Calculated properties

| compound | symmetry | case | theory | remark | result |
|---|---|---|---|---|---|
| α-AlF3(01-12) at its fivefold site | - | reaction Al* + 3 F* + HBr(g) → Al vacancy + AlF2Br(g) + HF(g) at a top Al atom (originally bonded to 5 F), 1.92 nm² cell | r2SCAN+rVV10 | this method missed its lab check on which materials etch | total reaction energy per atom removed 5.91 eV |
| HCO* dissociation to CH* + O* at the (111) surface of copper | - | - | rev-vdW-DF2 | this method missed its lab check | E$_{TS}$ − E$_{IS}$, with the adsorbed reactant as initial state 1.52 eV |
| AlSb | F-43m | vacancy on Al's site, charge -3, no free-carrier scattering | r2SCAN + T-matrix and Boltzmann transport | this method missed its lab check on dopants that give free carriers; the defect's scattering is probably a little low; the change in the bonds probably reaches beyond the atoms calculated; a lower structure may have been missed; this charge state may not be the stable one | defect density threshold for 10% suppression of κ$_{ph}$ at room temperature 1.8e+18 cm^-3; defect density threshold for 50% suppression of κ$_{ph}$ at room temperature 2.8e+19 cm^-3 |
| amorphous InGaZnO$_{4}$ quenched at 3 K/ps | - | Ga atom (with a share of the trapped electrons; neighbours O at 1.88, 1.89 and 1.92 Å; nearest metal Ga at 2.60 Å; 1.68 Å from the defect) at an O vacancy holding one H (charge -1; as H on metal; the missing O was bonded to 1 In, 1 Ga and 2 Zn; nearest metals Ga at 1.2 Å, Ga at 1.7 Å, Ga at 2.8 Å, Zn at 3.0 Å and In at 3.3 Å) | DFT (r2SCAN) | such values missed their lab check; a learned potential made the glass; it may ionize in a larger cell; metals trap two of the electrons, and in HSE06 such forms are almost never as stable as charge +1 | ⁷¹Ga quadrupolar coupling constant C_Q -19.5 MHz; η$_{Q}$ 0.53 |
| free-standing Hf$_{0.5}$Zr$_{0.5}$O$_{2}$ slab (parent phase: monoclinic P21/c, orientation: (111), cation layers: 3) | - | alternating Hf and Zr planes, in-plane lattice parameters relaxed, as-cut areas used, clean surfaces | HSE06 on r2SCAN+rVV10 geometries | this method missed its lab check; the k-mesh can miss a band edge | ionisation energy I from bulk E$_{v}$ (mean of top and bottom faces) 7.99 eV |
| gas-phase ion-pair formation e⁻ + Se(NMe2)(OH) → Se(OH)⁻ + NMe2⁺ + e⁻ | - | - | r2SCAN-D4//ωB97X-D3(BJ) | not checked against measurements; a ground state's spin is unsure; the ion is taken intact, though it has a lower isomer | thermodynamic energy threshold E$_{thr}$ at 0 K 9.00 eV |
| initially bare monoclinic HfO2(-111), after replacing 5.3 O per nm² by 2 Cl each | - | reaction O(surface) + Cl2(g) → 2 Cl(surface) + 1/2 O2(g), 1.31 nm² cell | RPBE//r2SCAN+rVV10 | not checked against measurements; a rebuilt layer, which a real surface needn't reach | integral reaction energy at this coverage, averaged from zero coverage 0.14 eV |
| Mo(CO)6 on dehydrated amorphous SiO2 with strained, exposed Si and 1.4 free OH/nm² | - | 0.69 intact molecules per nm² | RPA@PBEsol//r2SCAN+rVV10 | not checked against measurements; one small patch, and a learned potential made the glass; the surface is metastable, as it has a lower form | E$_{slab}$+ads − E$_{slab}$ − E$_{ads}$,free -0.47 eV |